When interstitial N in monoclinic HfO2 (space group P21/c) is calculated with r2SCAN with HSE06 band edges (remark: further charges may be stable), the (2+/3+) triple donor level above the valence band is 0.79 eV, the (2+/3+) triple donor level below the conduction band is 4.90 eV, the (+/2+) double donor level above the valence band is 1.79 eV, the (+/2+) double donor level below the conduction band is 3.89 eV, the (0/+) donor level above the valence band is 2.36 eV and the (0/+) donor level below the conduction band is 3.32 eV.
When the S_i defect in Mg3SeS2 (space group Immm, no. 71) is calculated with r2SCAN with HSE06 band edges, the (0/+) donor level above the valence band is 0.63 eV and the (0/+) donor level below the conduction band is 2.60 eV.
When the Ge_Bi defect in eulytine-type bismuth germanate is calculated with r2SCAN with HSE06 band edges, the (0/+) donor level above the valence band is 2.07 eV, the (0/+) donor level below the conduction band is 2.89 eV, the (-/0) acceptor level above the valence band is 2.16 eV and the (-/0) acceptor level below the conduction band is 2.79 eV.
When the (011) surface of Tb6CoTe2 (space group Pmc21) (ending in Tb over Tb and 2 Te and, on the other side, ending in 2 Tb over Te) is calculated with r2SCAN+rVV10, the averaged surface energy E_surf is 0.89 J/m^2 and the average isotropic surface stress (positive = tensile) is -0.4 N/m.